Calculated properties

Calculations on an SnS-type monolayer of SnSiSeTe (Si and Se above, Sn and Te below) (uniform polarization reversal at fixed lattice) with DFT (PBEsol) (remark: not checked against measurements; the gap closes away from the polar form, so it's sensitive to the k-mesh) yield a polarization switching barrier of 247.52 meV per 4-atom cell. Calculations on 2D SnGeSe2 (SnS prototype), top Ge+Se, bottom Sn+Se (uniform polarization reversal at fixed lattice) with r2SCAN meta-GGA (remark: not checked against measurements) yield a polarization switching barrier of 404.32 meV per 4-atom cell.